## zincblende gallium arsenide, vacancy on the arsenic sublattice, charge +2, spin 1/2, about C3v symmetry, nucleus: As with 4 Ga at 2.45 to 2.46 Å, 6.02 Å from the atom with the most spin, mean of 3 alike
DD-PBE0 on HSE06 geometries results
remark: this charge is never the stable one; the isotropic part lacks core polarization
isotropic part of the ⁷⁵As hyperfine interaction: 8.37 MHz
axial component T of the As-75 hyperfine tensor (A∥ = a_iso + 2T): 3.08 MHz